Formula & Symmetry & System & Theory & Remark & Result \\
\hline
Os$_{2}$TiAl & P4/mmm & - & Meep, on r2SCAN & - & wire-grid ER (365 nm) 48.7 dB; optical transmittance of the wire grid at a wavelength of 365 nm 59 % \\
Ag$_{3}$Sn$_{2}$Ge$_{3}$P$_{6}$ & I$\bar{4}$3m & temperature: 300, bands: hse06, doping: 18 & Boltzmann transport at a constant relaxation time (r2SCAN's bands fitted to HSE06's, with spin-orbit coupling) & - & S (CRTA, n$_{e}$ = 10¹⁸ cm⁻³, T = 300 K) -452 uV/K; m$_{c}$* (electrons, n = 10¹⁸ cm⁻³, T = 300 K) 0.24 m₀; n-type Fermi surface complexity factor N$_{v}$*K* (10¹⁸ cm⁻³, 300 K) 5.2; maximum n-type power factor at 300 K (τ = 10 fs) 10.4 μW/(cm K²); best-axis power factor S²σ at optimal electron doping at 300 K for a relaxation time of 10 fs 10.4 μW/(cm K²); n-type power factor anisotropy at 300 K (best-axis peak over worst-axis value at the same doping) 1.0 \\
YTc$_{3}$Si$_{2}$ & Cccm & - & r2SCAN+rVV10 & the magnetic order is undecided & net magnetic moment μ 0.00 μ_B/atom \\
LiRuO$_{3}$ & R3c & - & HSE06 & - & calculated bandgap 1.50 eV \\